C16H14CdO7 (space group #2) by r2SCAN+rVV10 → 4d orbital population per Cd atom (occupied states) 10, occupied Cd 4d band center relative to the valence band maximum -7.46 eV, 1s orbital population per H atom (occupied states) 0.6, occupied H 1s band center relative to the valence band maximum -6.49 eV, 2p orbital population per C atom (occupied states) 2.6, occupied C 2p band center relative to the valence band maximum -5.56 eV
Ag7Te2Se2 (space group #8) by DFT (r2SCAN) → DOS at the Fermi level 0.44 per eV per atom
CaAgIn (space group #62) by DFT (r2SCAN) → PDOS(E_F) of calcium 3d orbitals per eV per atom of Ca 0.32, PDOS(E_F) of silver 4d orbitals per eV per atom of Ag 0.041, PDOS(E_F) of indium 5s orbitals per eV per atom of In 0.035, PDOS(E_F) of indium 5p orbitals per eV per atom of In 0.55
LiTl2SbS4 (space group I-4) by r2SCAN + spin-orbit coupling → r2SCAN band gap with spin-orbit coupling 1.88 eV
IrSe2 (space group #62) by DFT (r2SCAN) → color coordinate L* 73, CIELAB a* 0.00, yellowness (b*) -1, chroma (C*_ab) 1
YMgRhIn3 (space group #51) by DFT (r2SCAN) → color coordinate L* 82, CIELAB a* -2, yellowness (b*) 4, chroma (C*_ab) 5
KSbS3 (space group #4) by r2SCAN+rVV10 → nearest-neighbour S–S distance 2.06 Å, first-neighbor distance r(Sb–S) 2.33 Å, first-neighbor distance r(K–S) 3.17 Å
Nb6Mo5Ir (space group #71) by DFT (r2SCAN) → interband ε_2 at 0.5 eV 113, interband ε_2 at 0.75 eV 55, interband ε_2 at 1 eV 41, interband ε_2 at 1.25 eV 39, interband ε_2 at 1.5 eV 39, interband ε_2 at 2 eV 30
C34H32N4O8Zn2 (space group P-1) by r2SCAN + spin-orbit coupling → SOC-induced valence-band spin splitting 0.00 meV, spin-splitting parameter α of the valence band 0.00 eV Å, conduction-band spin splitting 0.00 meV, conduction band spin splitting parameter α_c 0.00 eV Å
Y2RhIn (space group #123) by DFT (r2SCAN) → spectral reflectance R(λ) at 450 nm 44 %, spectral reflectance R(λ) at 550 nm 46 %, spectral reflectance R(λ) at 633 nm 47 %, spectral reflectance R(λ) at 650 nm 48 %
NpBr4 (space group #12) by r2SCAN+rVV10 → in-plane electron effective mass 4.0 m_0, electron effective mass m_n* (density of states) 5.0 m_0, effective density of states at the conduction band edge at 300 K 2.8e+20 per cm³, energy offset of the next same-spin conduction band 0.00 eV, energy separation to the opposite-spin conduction band minimum 1.04 eV, effective hole mass 4.0 m_0
La8IrPt2C (space group #10) by DFT (r2SCAN) → wavelength at the reflectance minimum 410 nm, reflectivity at the dip 35 %